DFT results

r2SCAN run on CsTa16C8P4O2Se6 (P-6m2) finished: calculated density = 9.31 g/cm³, atomization energy per atom = 7.08 eV/atom, DOS(E_F) = 0.293 per eV per atom
r²SCAN+rVV10 run on GdAg14Cd6InSn6Te14Se14 (C2) finished: calculated density = 5.99 g/cm³, E_hull (compound itself excluded from the hull) = 72 meV atom⁻¹, atomization energy per atom = 3.08 eV/atom
r²SCAN+rVV10 run on In4SbTe3 (Pm-3m, no. 221) finished: calculated density = 6.86 g/cm³, E_hull (compound itself excluded from the hull) = 48 meV atom⁻¹, atomization energy per atom = 2.92 eV/atom, DOS(E_F) = 0.32 per eV per atom
r2SCAN run on HfTaBi (P4/nmm, no. 129) finished: calculated density = 12.89 g/cm³, E_hull (compound itself excluded from the hull) = 85 meV atom⁻¹, atomization energy per atom = 5.62 eV/atom, DOS(E_F) = 0.79 per eV per atom
r2SCAN run on ZnSn3O7 (P63) finished: calculated density = 6.76 g/cm³, atomization energy per atom = 4.55 eV/atom
r2SCAN run on Li2Zn3S4 (P-42m, no. 111) finished: calculated density = 3.43 g/cm³, E_hull (compound itself excluded from the hull) = 70 meV atom⁻¹, atomization energy per atom = 3.24 eV/atom
r2SCAN run on Mg38TeSe31S6 (P-6, no. 174) finished: calculated density = 3.98 g/cm³, E_hull (compound itself excluded from the hull) = 35 meV atom⁻¹, atomization energy per atom = 3.61 eV/atom
r2SCAN run on RbNaLu2O4 (P63/mmc) finished: calculated density = 7.43 g/cm³, E_hull (compound itself excluded from the hull) = 4 meV atom⁻¹, atomization energy per atom = 5.73 eV/atom
r2SCAN run on sillenite Bi12SiO20 finished: calculated density = 9.08 g/cm³, E_hull (compound itself excluded from the hull) = -13 meV atom⁻¹, atomization energy per atom = 4.16 eV/atom; vs observed: density = 9.194 g/cm³ (sellenite, single crystal)
r²SCAN+U run on Ca4LaV3O13 (P2_1/m, no. 11) finished: calculated density = 3.76 g/cm³, E_hull (compound itself excluded from the hull) = -14 meV atom⁻¹
r2SCAN run on Ti8VB18 (R-3m, no. 166) finished: calculated density = 4.59 g/cm³, E_hull (compound itself excluded from the hull) = 3 meV atom⁻¹, atomization energy per atom = 6.76 eV/atom, DOS(E_F) = 0.19 per eV per atom
r²SCAN+rVV10 run on CaY2ZrS6 (C2/m, no. 12) finished: calculated density = 3.30 g/cm³, E_hull (compound itself excluded from the hull) = 46 meV atom⁻¹, atomization energy per atom = 5.76 eV/atom